Computed values

Calculations on KTlZn2P2 (space group #164) with r2SCAN-L yield a calculated smallest direct gap of 1.382 eV.